First-principles data

At the MACE-MPA-0 (machine-learned potential) level, ordered ScSi0.75Ge0.25 (Cm) shows a bulk modulus of 92 GPa.
At the r2SCAN+D3(BJ) level, Br2Mg2Se (C2/m) shows a bulk modulus of 29 GPa.
At the PET-OMAD-S (machine-learned potential) level, Ag2CdSiSe2Te2 (C2) shows a bulk modulus of 47 GPa.
At the SevenNet-l3i5 (machine-learned potential) level, Au4ScSr2YZn4 (C2/m) shows a bulk modulus of 53 GPa.
At the DFT (PBEsol) level, Mg4Au3Cu (R-3m) shows a bulk modulus of 88 GPa.
According to HSE06 hybrid DFT, CaPt3Ga2 (P6/mmm) has a bulk modulus of 146 GPa.
According to DFT (PBEsol), AuMoTi2 (Fm-3m) has a bulk modulus of 185 GPa.
At the HSE06 hybrid DFT level, CsRb3Sr4Sb4 (I4mm) shows a bulk modulus of 16 GPa.